First-principles data

We ran r2SCAN+rVV10 on NbRuS4 in Pc and found that its heat of formation is -0.92 eV/atom.
When Nb3Ca5O12 in P21/c, #14 is calculated with r²SCAN, the average volume per atom is 12.6 Å³/atom.
When diboron trioxide in P63, #173 is calculated with HSE, the calculated band gap is 7.62 eV. Experiment gives B2O3 (α, hexagonal, P3121) a band gap of 9.0 eV.
We ran GGA-PBEsol on zinc gallium sulfide in P-42m, #111 and found that its bulk modulus is 55 GPa.